Simulation summary

Within SevenNet-0 (machine-learned potential), KAg3ZnC6N6 (space group P312, trigonal) is found to have an elastic modulus C44 of 4.37 GPa, a Poisson's ratio from the Hill-averaged bulk and shear moduli of 0.406, a longitudinal sound velocity vl (polycrystalline) of 3.402 km/s, a transverse elastic wave velocity in the polycrystal of 1.350 km/s and an elastic-constant Debye temperature TD of 167.3 K.
Within PET-MAD-S 1.6 (machine-learned potential), Ti3ZnN2 (space group P63/mmc, hexagonal) is found to have an elastic modulus C44 of 97.15 GPa, a Poisson's ratio from the Hill-averaged bulk and shear moduli of 0.250, a longitudinal sound velocity vl (polycrystalline) of 7.186 km/s, a transverse elastic wave velocity in the polycrystal of 4.151 km/s and an elastic-constant Debye temperature TD of 604.4 K.
Ta3Ru3GeSi2 (space group P-62m, hexagonal) was studied in SevenNet-0 (machine-learned potential), where its elastic modulus C44 equals 34.02 GPa, its Poisson's ratio from the Hill-averaged bulk and shear moduli equals 0.433, its longitudinal sound velocity vl (polycrystalline) equals 4.784 km/s, its transverse elastic wave velocity in the polycrystal equals 1.643 km/s and its elastic-constant Debye temperature TD equals 224.2 K.
Ti5In2Sn (space group I4/mmm, tetragonal) was studied in SevenNet-l3i5 (machine-learned potential), where its elastic modulus C44 equals 33.44 GPa, its Poisson's ratio from the Hill-averaged bulk and shear moduli equals 0.390, its longitudinal sound velocity vl (polycrystalline) equals 4.553 km/s, its transverse elastic wave velocity in the polycrystal equals 1.936 km/s and its elastic-constant Debye temperature TD equals 246.1 K.